According to r2SCAN+rVV10, a slab model of the orthorhombic Pca21 Hf0.5Zr0.5O2 (100) surface (free-standing, 6 cation layers) (P along the c axis, layer-ordered Hf/Zr with one cation species per plane, (1×2) in-plane cell, bare surfaces, 1 Be on Hf sites and 1 O vacancy per 51 Å², dopants at the film centre) (remark: not checked against measurements; the doped film is only metastable) has a mean effective coordination number of Be of 3.7, a mean bond length of Be of 1.659 Å, a mean Bader charge of Be of 1.74 e, a shortest distance from Be to O vacancy of 4.73 Å and a mean change in the bond vectors far from the dopants of 0.13 Å.